With HSE06, we obtain for N3≡Ga• + OH near the polar-face SiO2/GaN interface (in the GaN, 0.7 Å away from interface 1 with SiO2, gallium face (0001)) (remark: one site in one model; the site was built around H, so may be tight; a lower structure may be missing; its depth differs with its charge; not checked against measurements) a binding energy (positive if bound) relative to a free OH radical, charge +1 before and after of 0.97 eV.

With r2SCAN, we obtain for a regular Si-Si bond with added OH near the interface of Si4O5N2 on Si(001) (1.0 Å deep in Si, measured from interface 1) (remark: one site in one model; a lower structure may be missing; not checked against measurements) an OH removal energy to a free OH radical with EF at the silicon valence-band maximum of 4.30 eV and an E_bind (gas-phase OH radical reference, >0 = bound), EF at midgap of Si of 3.92 eV.

With HSE06, we obtain for an O vacancy with added OH near the interface of SiO2 on Si0.75Ge0.25(001) strained to Si (0.3 Å from interface 1 on the Si0.75Ge0.25 side) (remark: one site in one model; a lower structure may be missing; not checked against measurements) an OH binding energy (positive = bound), free-radical reference, Fermi level at the top of the Si0.75Ge0.25 valence band of 4.57 eV, a binding energy (positive if bound) relative to a free OH radical, Fermi level at mid-gap of Si0.75Ge0.25 of 4.11 eV and a binding energy of OH (positive for bound) referenced to the free OH radical, EF at the conduction-band minimum of Si0.75Ge0.25 of 3.65 eV.

With HSE06, we obtain for a Ga dangling bond (backed by three N) with added OH near the interface of Si3N4 on the polar faces of GaN (0.6 Å into the GaN from interface 1, the Ga face, (0001), of GaN against Si3N4) (remark: one site in one model; the site was built around H, so may be tight; a lower structure may be missing; its depth differs with its charge; not checked against measurements) a binding energy (positive if bound) relative to a free OH radical, charge 0 before and after of 4.33 eV, an OH binding energy (positive = bound), free-radical reference, Fermi level at the top of the GaN valence band of 1.77 eV, a binding energy (positive if bound) relative to a free OH radical, Fermi level at mid-gap of GaN of 3.37 eV and a binding energy of OH (positive for bound) referenced to the free OH radical, EF at the conduction-band minimum of GaN of 4.23 eV.

With HSE06, we obtain for a Si dangling bond (backed by two O and one Si) with added OH near the interface of SiO2 on Si(001) (model 2) (within non-crystalline SiO2, 0.9 Å from interface no. 1) (remark: one site in one model; the defect moves or rebonds away from this site; the site was built around H, so may be tight; a lower structure may be missing; not checked against measurements) an OH removal energy to a free OH radical with EF at the silicon valence-band maximum of 3.62 eV, an E_bind (gas-phase OH radical reference, >0 = bound), EF at midgap of Si of 4.18 eV and a ΔEb (positive if bound) vs. free •OH, EF = Ec of Si of 4.75 eV.